Compound, Space group, Functional, Average distance between Cs and its 4 nearest neighbours [Å], Average distance between Rb and its 4 nearest neighbours [Å]
monoclinic RhRb2Cs2O4, #8, HSE06, 2.946, 2.891